With PBEsol, we obtain for neutral Ga on the Ge site in scandium ruthenium gallium germanide (Sc3RuGa3Ge2) in #157 (54-atom cell, from the pure elements) a formation enthalpy of 0.31 eV. Calculations on a neutral vacancy on the Pt sublattice in PtPd intermetallic in #187 (36-atom cell, Pt-rich) with PBEsol yield a formation enthalpy of 1.50 eV. With r2SCAN, we obtain for a neutral vacancy on the Zr sublattice in Y3ZrRh4 intermetallic in #123 (32-atom cell, from the pure elements) a formation enthalpy of 3.32 eV. With MS-PBEl, we obtain for neutral Ga on the In site in ordered In0.4Ga0.6As0.6Sb0.4 in #8 (30-atom cell, from the pure elements) (remark: doubtful: it includes the strain energy of another functional's geometry) a formation enthalpy of -0.23 eV. With LDA, we obtain for a neutral vacancy on the W sublattice in strontium calcium tungsten nitride (SrCa2WN4) in #31 (32-atom cell, from the pure elements) (remark: doubtful: it includes the strain energy of another functional's geometry) a formation enthalpy of 7.87 eV. Calculations on a neutral vacancy on the O sublattice (site 1 of 4) in magnesium zinc oxide (MgZn6O7) in #44 (28-atom cell, from the pure elements) with LDA (remark: doubtful: it includes the strain energy of another functional's geometry) yield a formation enthalpy of 5.13 eV. With MACE-MPA-0 (machine-learned potential), we obtain for a neutral vacancy on the Ti sublattice (next to 3 C, 2 N and 1 O) in Ti8C4N3O in #166 (32-atom cell, from the pure elements) a formation enthalpy of 5.19 eV. With GAM, we obtain for neutral Nb on the Ta site (next to 8 Nb) in ordered Ta0.6Nb0.4 in #139 (25-atom cell, Nb-rich) (remark: doubtful: it includes the strain energy of another functional's geometry) a formation enthalpy of -0.02 eV. With MACE-MPA-0 (machine-learned potential), we obtain for a neutral Cd-on-Zn antisite (site 3 of 5) in MgCdZn5O7 in R3m (42-atom cell, from the pure elements) a formation enthalpy of 1.00 eV. With vdW-DF2, we obtain for neutral In on the As site (site 1 of 5) in In4Al2As5Sb in #156 (36-atom cell, from the pure elements) (remark: doubtful: it includes the strain energy of another functional's geometry) a formation enthalpy of 2.77 eV. With rVV10, we obtain for a neutral vacancy on the S sublattice (site 1 of 3) in ordered W0.25Mo0.75S1.5Te0.5 in #187 (36-atom cell, from the pure elements) a formation enthalpy of 3.21 eV. Calculations on neutral Ga on the Ti site (6-fold site) in titanium gallium antimonide (Ti5GaSb2) in #140 (32-atom cell, from the pure elements) with PBEsol yield a formation enthalpy of 1.33 eV. Calculations on a neutral vacancy on the Zn sublattice in Y5Zn2Bi intermetallic in #140 (32-atom cell, from the pure elements) with PBEsol yield a formation enthalpy of 1.69 eV. Calculations on neutral Nb on the Al site (site 3 of 6) in Ta2NbNi3Al6 intermetallic in #8 (36-atom cell, from the pure elements) with r2SCAN+SOC (remark: doubtful: it includes the strain energy of another functional's geometry) yield a formation enthalpy of -0.22 eV. Calculations on a neutral Cu vacancy in MgPdCuO4 in Imma (28-atom cell, from the pure elements) with PBEsol yield a formation enthalpy of 1.72 eV. With HSE06, we obtain for a neutral vacancy on the Si sublattice (site 3 of 4) in SnGeSi4 in #164 (36-atom cell, from the pure elements) (remark: doubtful: it includes the strain energy of another functional's geometry) a formation enthalpy of 3.72 eV.